{"formula": "Ru-site P at the commensurate RuAl(110)/TiN(111) heterointerface, N-terminated on the TiN side", "case": "substitution at the most compressed Ru site, coverage one solute per 1.64 nm², 13 and 21 surface cells matched, relative rotation 11.3°, TiN strained 1.7% and -1.2%", "xc": "r2SCAN", "remark": "not checked against measurements; an idealized interface, with no sites tried inside the TiN", "segregation energy relative to a substitutional site in bulk RuAl (negative = favorable segregation) [eV]": -0.56}
{"formula": "RuAl (CsCl prototype), Σ5 (210)[001] symmetric tilt GB, Cu on Ru site", "case": "one solute per 1.19 nm² of boundary area", "xc": "PBEsol", "remark": "not checked against measurements", "energy of the solute at its most stable segregation site minus that on a substitutional site in bulk RuAl [eV]": -0.01}